Computed values

Task: estimate the r²SCAN+rVV10 result for the (110) surface of Rh4Co [I4/m] (8.3 Å film) (remark: doubtful: it includes the strain energy of another functional's geometry).
Answer: specific surface energy 3.07 J m-2

Task: estimate the r2SCAN result for the (10-10) surface plane of Hf<sub>3</sub>Zr<sub>3</sub>GaBi<sub>2</sub> [P-62m] (thickness t = 6.6 Å).
Answer: specific surface energy 1.46 J m-2